DFT results

Within r²SCAN+SOC, LiAl2Pt3Pd6 (space group C2/m) is found to have a density of states within about 0.4 eV of the Fermi energy of 0.736 states/eV per atom and a LiPtPd2–AlPtPd2 mixing energy (P4/mmm endmembers as reference) of -1.283 meV atom⁻¹. A Re substitutional on Ta in C40 Si2Ta (space group P6422) (1-in-18 replacement) was studied in SG4, where its density of states within about 0.4 eV of the Fermi energy equals 0.293 states/eV per atom. Within r²SCAN, the (10-11) surface of Ta6Fe7 (space group R-3m) (12.3 Å film) is found to have a magnetization M of 1.14 μB/atom. Within LDA, a neutral Ti vacancy (site 2 of 3) in MgTi5Ni6 (space group C2/m) (24-atom cell) is found to have a density of states within about 0.4 eV of the Fermi energy of 0.999 states/eV per atom.